First-principles data

* reactant complex of the gas-phase oxidative addition CoCp(CO) + SiH2Cl2 → CoH(SiHCl2)Cp(CO), triplet spin state: ωB97X-D3(BJ) Si-H distance (bond that the reaction breaks) 1.47 Å, Si-H Mayer bond order (bond that the reaction breaks) 0.94, Co-Si distance (bond that the reaction forms) 3.43 Å, Co-Si Mayer bond order (bond that the reaction forms) 0.04, Co-H distance (bond that the reaction forms) 3.30 Å, Co-H Mayer bond order (bond that the reaction forms) 0.00